Simulation summary

compound & space group & system & method & remark & result \\
\hline
a 4-atom Zn cluster on bare ZrN(100) & - & lowest flat-lying form & r2SCAN+rVV10 & - & d$_{min}$(Zn-Zn) in the cluster 2.65 Å; shortest distance to a surface N atom 2.17 Å; net atomic charge summed over the cluster, Bader method -0.83 e; net Hirshfeld spin moment of the cluster 0.0 μ_B; adhesion energy of the cluster to the support, without cluster relaxation energy (positive = attractive) 4.55 eV \\
BiSbTe$_{3}$ & #10 & tin replacing bismuth (Sn$_{\mathrm{Bi}}$), an ordered alloy & HSE06 hybrid DFT & this method missed its lab check & highest stable charge q 0.00 e; lowest thermodynamically stable charge state -1 e \\
bare MgO(100) & - & ordered monolayer of the alcohol C4H10O (R-OH → RO* + H*, R = butyl, H* on a surface anion), 3.25 molecules per nm², 2 per cell & BEEF-vdW on rev-vdW-DF2 geometries & not checked against measurements; protons moved, so the layer isn't quite the equation's product & per-molecule reaction energy ΔE$_{r}$ (from the uncoated surface and gaseous reactant, ΔE$_{r}$ < 0 favorable) -0.75 eV \\
amorphous In-Ga oxide (In:Ga = 1:2) & - & O atom (bonded to 2 In and 1 Ga at 1.82 to 2.21 Å), defect-free, quenched sample 8 & HSE06 on r2SCAN geometries & such values missed their lab check; a learned potential made the glass & ¹⁷O QCC (C_Q) 5.49 MHz \\
amorphous In-Ga-Zn oxide (In:Ga:Zn = 4:1:1) & - & O atom (bonded to 2 In and 1 Ga; 2.98 Å from the defect) at an O vacancy holding two H (charge +2; as one H on metal and a hydroxyl; the missing O was bonded to 3 In and 1 Zn; nearest metals In at 2.1 Å, In at 2.3 Å, Zn at 2.3 Å, In at 2.6 Å and Ga at 3.3 Å) & r2SCAN meta-GGA & such values missed their lab check; a learned potential made the glass & ¹⁷O QCC (C_Q) 5.95 MHz; electric-field-gradient (EFG) asymmetry η 0.15 \\
the first transition state in the aqueous cleavage of the Si-N bond of Si(OH)2F-NHSiH3 (a cluster model of silicon nitride) by two HF & - & 3 further explicit waters, etchant at 1 mol/L, its parts already together, associative path; at this point: Si-F forms & ωB97M-V/SMD//B3LYP-D4 & - & Si-N Wiberg bond order (bond to the leaving group) 0.57; IAO charge on the central Si atom 1.96 e; IAO-derived partial atomic charge on the N being displaced -0.98 e; WBI(Si–F, forming) 0.15 \\
the reaction MoO2Cl* → MoO2* + Cl* on Si-terminated Mo3Si(110) precovered with 8.9 O per nm² & - & 1.35 nm² cell & harmonic transition-state theory on r2SCAN+rVV10//rev-vdW-DF2 & the same calculation in rev-vdW-DF2 missed its lab check on clean surfaces' barriers; the surface itself rearranges; the layer rearranges into a higher form than its reference, and a lower one may exist; the layer has a lower arrangement that the search missed & log10 of the forward rate constant in s⁻¹ at 200 °C 1.8; log10 of the forward rate constant in s⁻¹ at 300 °C 3.7; log10 of the forward rate constant in s⁻¹ at 400 °C 4.9 \\
tetragonal rutile SnO$_{2}$ & - & nitrogen-antimony pair (N$_{\mathrm{O}}$–Sb$_{\mathrm{Sn}}$), charge +1, spin 1/2, about Cs symmetry, nucleus: Sn with 5 O at 2.04 to 2.13 Å and 1 N at 2.14 Å, 2.14 Å from the atom with the most spin & HSE06 hybrid DFT & the isotropic part lacks core polarization & a$_{iso}$(¹¹⁹Sn) 309 MHz; A$_{dip}$(¹¹⁹Sn) (A∥ = A$_{iso}$ + 2A_dip) 9.63 MHz \\
aqueous Al-O scission with HF as the etching species (AlF$_{2}$(H$_{2}$O)-OAl(OH)$_{2}$(H$_{2}$O) cluster for Al$_{2}$O$_{3}$) & - & 3 further explicit waters, etchant at 1 mol/L, a path on which the metal first binds the new group & r2SCAN-D4/SMD//B3LYP-D4 & this method missed its lab check; the metal has fewer neighbors than in many solids, so may react far more easily than its film; the metal may hold too few waters; ωB97M-V's barriers on metals are below measured ones; forms with a further bridge, which can be much lower, were left out & largest free energy barrier at 25 °C measured from the reactants or any preceding minimum 39.6 kJ mol⁻¹; log10 of the reaction rate per bond in 1/s from the Eyring equation at 25 °C with 1 M etchant 5.8 \\
2-atom Ta cluster on TiN(111) capped by 1 ML F occupying the N sites of the following layer & - & lowest form found, including any reaction with the surface & r2SCAN+rVV10 & it reacts with the surface, and a lower structure may well be missing; an idealized termination & d$_{min}$(Ta-Ta) in the cluster 2.74 Å; shortest distance to a surface F atom 1.88 Å; net atomic charge summed over the cluster, Bader method 1.47 e; net Hirshfeld spin moment of the cluster 0.2 μ_B; adhesion energy of the cluster to the support, without cluster relaxation energy (positive = attractive) 7.92 eV \\
Rh(C$_{2}$H$_{4}$)(acac) + CH$_{4}$ → RhH(C$_{2}$H$_{4}$)(acac)(CH$_{3}$) (gas phase, oxidative addition) & - & acac: acetylacetonate & transition-state theory with Eckart tunneling on PW6B95-D3(BJ)//ωB97X-D3(BJ) & the same calculation in ωB97M-V missed its lab check on rates; overstated, as the saddle lies below the reactants; may be far slower at low pressure & log10 k at 100 °C (high-pressure limit, k in cm³ molecule⁻¹ s⁻¹) -14.1; log10 k at 200 °C (high-pressure limit, k in cm³ molecule⁻¹ s⁻¹) -13.9; log10 k at 300 °C (high-pressure limit, k in cm³ molecule⁻¹ s⁻¹) -13.7; log10 k at 400 °C (high-pressure limit, k in cm³ molecule⁻¹ s⁻¹) -13.6 \\
non-crystalline In–Ga–Zn oxide with [In]:[Ga]:[Zn] = 3:2:1 & - & H atom (neighbours Zn at 1.53 Å (which has 3 O), Ga at 2.00 Å (3 O); nearest O at 2.44 and 2.62 Å) at an O vacancy holding two H (charge 0; as two H on metals; the missing O was bonded to 1 In, 1 Ga and 1 Zn; nearest metals Ga at 1.8 Å, Zn at 1.9 Å, In at 2.2 Å, Ga at 3.2 Å and Ga at 3.5 Å) & HSE06 on r2SCAN geometries & such values missed their lab check, which had only other elements; a learned potential made the glass & C_Q(²H) 0.080 MHz; electric-field-gradient (EFG) asymmetry η 0.20 \\
bulk MnCl2 & R-3m & etch reaction MnCl2(s) + C2H6(g) → MnCl(C2H5)(g) + HCl(g) & rev-vdW-DF2//r2SCAN+rVV10 & only r2SCAN+rVV10 has a lab check's verdict & overall reaction energy, normalised to the number of atoms removed 4.01 eV \\
aqueous cleavage of the Ge-Ge bond of GeH3-GeH3 (a cluster model of germanium) by HF with H3O⁺ & - & 3 further explicit waters, etchant at 1 mol/L, its parts already together, direct path with no adduct & ωB97M-V/SMD//B3LYP-D4 & this method missed its lab check; a lower path may exist; ωB97M-V's barriers for Ge and SiGe are far above those from measured etch rates & gas-phase electronic contribution to ΔG‡ at 25 °C 223.0 kJ mol⁻¹; continuum solvation term of the activation Gibbs energy ΔG‡ at 25 °C -97.1 kJ mol⁻¹; zero-point component ΔE$_{ZPE}$ of the Gibbs activation energy at 25 °C 3.3 kJ mol⁻¹; thermal correction to ΔH‡ at 25 °C (ZPE not included) 1.2 kJ mol⁻¹; activation entropy term −TΔS‡ at 25 °C 47.0 kJ mol⁻¹ \\
β-Si$_{3}$N$_{4}$ & - & carbon-germanium pair (C$_{\mathrm{Si}}$–Ge$_{\mathrm{Si}}$), charge -1, spin 1/2, about C1 symmetry, nucleus: Si with 4 N at 1.73 to 1.77 Å, 2.99 Å from the atom with the most spin & r2SCAN on HSE06 geometries & the isotropic part lacks core polarization & A$_{iso}$(²⁹Si) -78.6 MHz; anisotropic ²⁹Si hyperfine constant b (A∥ = a + 2b) -4.17 MHz \\
protonolysis reaction TaBr$_{3}$Cl$_{2}$(g) + HCl(g) → TaBr$_{2}$Cl$_{3}$(g) + HBr(g) & - & - & PBE0-D3(BJ)//ωB97X-D3(BJ) & the same calculation in ωB97M-V missed its lab check on activation energies & 298 K activation enthalpy for the singlet channel measured from the separated-reactant asymptote 4.9 kJ mol⁻¹ \\